Computed values

Formula & System & Method & Remark & Result \\
\hline
amorphous HfO2 with 6.7 OH per nm² & reaction O-H* + ZrCl4 → O-ZrCl3* + HCl at a full inhibitor layer of butanethiol (bound by BuSH + OH* → C4H9S* + H2O; 3.3 per nm²), 1.19 nm² cell, gas at 10 Pa & transition-state theory on optB88-vdW//r2SCAN+rVV10 & not checked against measurements; from a constrained structure, not a true saddle; one patch of a glass that a learned potential made; the separated products may be too high; with estimated vibrations & log10 of the site-normalized net reaction rate in s⁻¹ at 150 °C, with competing channels neglected 3.6; log10 of the site-normalized net reaction rate in s⁻¹ at 250 °C, with competing channels neglected 4.1; log10 of the site-normalized net reaction rate in s⁻¹ at 350 °C, with competing channels neglected 3.9 \\
TiN(100) (clean surface) & reaction TiI4 → TiI3* + I* at a full inhibitor layer of aniline (bound by aniline → C6H6N* + ½ H2; 4.5 per nm²), 1.78 nm² cell, gas at 10 Pa & transition-state theory on rev-vdW-DF2//r2SCAN+rVV10 & not checked against measurements; an unconfirmed saddle; with estimated vibrations & lg(k/s⁻¹) for the reaction starting from the adsorbed state, 400 °C -4.6 \\
amorphous SiO$_2$ with 4.1×10¹⁴ OH/cm² & reaction O-H* + Ir(MeCp)(chd) → O-Ir(chd)* + MeCpH (Ir(MeCp)(chd) = (1,3-cyclohexadiene)(methylcyclopentadienyl)iridium), 1.45 nm² cell, gas at 10 Pa & transition-state theory on r2SCAN+rVV10 & not checked against measurements; one patch of a glass that a learned potential made; the slab has a lower form & −k$_B$ d ln k$_{des}$/d(1/T) of the gaseous product at 250 °C 1.36 eV; log10 A (s⁻¹) for desorption of the gaseous product at 250 °C 18.8; log10 of the desorption rate constant of the gaseous product in s⁻¹ at 250 °C 5.7 \\